| crystal | system | functional | result |
|---|---|---|---|
| the reactant complex of the gas-phase protolysis WH2Cp2 + CH3CH2OH → WH(CH3CH2O)Cp2 + H2 | singlet | ωB97X-D3(BJ) | W-H bond length (bond that breaks during the reaction) 1.71 angstrom; Mayer bond index of the W-H bond that the reaction cleaves 0.87; H-O bond length (bond that breaks during the reaction) 0.98 angstrom; Mayer bond index of the H-O bond that the reaction cleaves 0.92; W–O distance (bond formed in the reaction) 3.70 angstrom; Mayer bond order (MBO) of the W–O bond created during the reaction 0.00 |
| transition state of the gas-phase abstraction WH2Cp2 + CF3 → WHCp2 + CHF3 | doublet PES | ωB97X-D3(BJ) | length of the breaking W–H bond 1.72 angstrom; W-H Mayer bond order (breaking bond) 0.81; bond-forming C···H distance 2.12 angstrom; Mayer bond index for the forming C-H bond 0.10 |